DFT results

* NaLiSn2Br6 [R3, No. 146]: r2SCAN+D3(BJ)-ATM hole effective mass (harmonic mean over directions) 1.032 m₀
* Cu2GaAlSe2S2 [P1, No. 1]: DFT-r2SCAN hole effective mass (harmonic mean over directions) 0.472 m₀, highest zone-center phonon frequency of the computed cell 427.3 1/cm, E_mix (ref. Cu2GaAlSe4 and Cu2GaAlS4, both I-4) 5.022 meV per atom
* RbBa2TaO5 [Immm]: DFT-PBEsol (remark: doubtful) hole effective mass (harmonic mean over directions) 2.778 m₀
* AuAlSe2 [I-42d, No. 122]: TASK hole effective mass (harmonic mean over directions) 0.490 m₀